{"formula": "copper(I) dicyanamide (CuC2N3)", "sg": "Cmcm, orthorhombic", "xc": "MACE-MPA-0+D3(BJ) (machine-learned potential)", "remark": "doubtful: it relaxed to a cell whose proportions differ from the given one's by over 8%", "heat of formation [eV atom⁻¹]": 0.3}
{"formula": "ZrSeTe", "sg": "P2_1/m, monoclinic", "xc": "HSE06+D3(BJ)", "remark": "doubtful: it includes the strain energy of another functional's geometry", "heat of formation [eV atom⁻¹]": -1.3}
{"formula": "HfNbS4", "sg": "C2/m, monoclinic", "xc": "LDA", "remark": "doubtful: it includes the strain energy of another functional's geometry", "heat of formation [eV atom⁻¹]": -1.4}
{"formula": "W6PtNi", "sg": "P4/mmm, tetragonal", "xc": "r2SCAN", "heat of formation [eV atom⁻¹]": 0.1}
{"formula": "Re3Pt12Cu", "sg": "P4/mmm, tetragonal", "xc": "LDA", "remark": "doubtful: it includes the strain energy of another functional's geometry", "heat of formation [eV atom⁻¹]": 0.0}
{"formula": "Ru2NiSn3", "sg": "Cmmm, orthorhombic", "xc": "BEEF-vdW", "heat of formation [eV atom⁻¹]": -0.1}
{"formula": "Sr2AlGaSn2H2", "sg": "P3m1, trigonal", "xc": "r2SCAN", "heat of formation [eV atom⁻¹]": -0.6}
{"formula": "C16H11BrO", "sg": "P1", "xc": "rVV10", "heat of formation [eV atom⁻¹]": -0.1}